Calculated properties

Compound & Symmetry & Case & Theory & WGP transmittance at 365 nm [%] \\
\hline
MnAl2Si & P42/mnm & gap: own, wavelength: 365, period: 100, width: 30, height: 250 & Meep, on r²SCAN & 42 \\